formula	system	method	remark	result
beta-Si3N4	point defect Ge(N), 3-coordinate N site, mean N–Si bond length 1.74 Å, spin-only moments 1 μB (charge -2) and 0 μB (charge -3)	r²SCAN + one-dimensional multiphonon theory with HSE06 coupling	it has rearranged away from the named sites; one charge is never the lowest (negative U); the repulsion is overstated; such values missed their lab check badly, and real capture can be far faster	direct multiphonon capture cross-section at 300 K (electron capture at charge -2) 4.9e-22 cm²
one Cu atom on free-standing graphene with a 21.8° tilt boundary of pentagons and heptagons	where it lands, in a periodic sheet of 96 atoms	r²SCAN+rVV10	-	work function (on the atom's side) 4.26 eV